Calculations on the gas-phase EI fragmentation MoHCl + e⁻ → [MoH]⁺ + Cl + 2e⁻ with ωB97M-V//ωB97X-D3(BJ) (remark: not checked against measurements) yield a thermochemical threshold at 0 K of 11.44 eV.
With scalar-relativistic Hartree-Fock, we obtain for the boron–iodine neutral-atom pair in isolation (lowest electronic state found, relative to the separated-atom limit) (remark: not checked against measurements) an interaction energy at a separation of 0.2 Å of 5139.1 eV, an interaction energy at a separation of 0.25 Å of 3216.8 eV, an interaction energy at a separation of 0.3 Å of 2123.4 eV, an interaction energy at a separation of 0.35 Å of 1476.9 eV, an interaction energy at a separation of 0.4 Å of 1072.2 eV and an interaction energy at a separation of 0.45 Å of 800.7 eV.
Calculations on the second transition state in the aqueous cleavage of the Si-Si bond of Si(SiH3)(CH3)(OH)-SiH3 (a cluster model of silicon with carbon) by F⁻ (3 further explicit waters, etchant at 1 mol/L, associative path; at this point: Si-Si breaks) with B3LYP-D4/C-PCM yield a Si–Si_LG distance (LG: leaving group) of 3.269 Å and an imaginary frequency magnitude of 87 1/cm.
Calculations on interstitial palladium (Pd_i) in rock-salt MgO (Δμi = 0 for all elements, relative to the elemental phases) with rev-vdW-DF2 with HSE06 band edges (remark: a lower state may be missing; not checked against measurements) yield a defect formation energy E^f for a mid-gap Fermi level of 9.72 eV and a thermodynamically stable charge state at EF = E_VBM + Eg/2 of 0.00 e.
Calculations on a C atom (in C5H9O2; bonded to 2 O and C) of reacted tBuCOOH (split into C5H9O2 (on Si) and H (on O)) on dried amorphous SiO2, with strained, exposed Si and 1.4 free OH per nm² (coverage 0.69 per nm²) with r2SCAN ΔSCF on r2SCAN+rVV10 geometries (remark: its lab check passed, but had no case like this; one small patch, and a learned potential made the glass; the surface is metastable, as it has a lower form; other products may be lower; less sure, as electrons probably drifted into a level that the hole pulls down) yield a C 1s core-level binding energy (CLBE, from the surface's pre-adsorption vacuum level, aligned to one measured peak) of 294.75 eV.
Calculations on the reaction Hf(MeCp)2Me(OMe) → Hf(MeCp)2(OMe)* + Me* (Hf(MeCp)2Me(OMe) = methoxo(methyl)bis(methylcyclopentadienyl)hafnium) at a full inhibitor layer of 3-hexyne (bound by hexyne → C6H9* + ½ H2; 3.2 per nm²) on bare ruthenium(0001) (simulation cell cross-section 1.57 nm²) with r2SCAN+rVV10 (remark: not checked against measurements; an unconfirmed saddle) yield a ΔE‡ relative to the separated reactants of 1.69 eV, an energy barrier with respect to the adsorbed state of 2.43 eV and a shift of the transition-state energy by the inhibitor, inhibited less uninhibited surface, each at its best site of 3.40 eV.
With ωB97X-D3(BJ), we obtain for the product-complex minimum on the gas-phase potential energy surface for HN(CH3)2 + Si(O)(OSiH3)3 → CH3NHCH2 + Si(OH)(OSiH3)3 (doublet; second reactant: a molecular model of a non-bridging oxygen, which is an Si-O radical; surface modeled: silica) a S − S(separated reactants) at 298 K and 1 bar of -179.6 J/(mol K), an overall charge on the first reactant's atoms by Hirshfeld (stockholder) partitioning of 0.26 e and a Nα − Nβ on the first reactant fragment of 0.95.
Calculations on the gas-phase dissociation SiF(NH2)⁻ → SiF⁻ + NH2 with ωB97M-V//ωB97X-D3(BJ) (remark: not checked against measurements; the ion is at best metastable) yield a dissociation energy (T = 0 K) of 3.55 eV.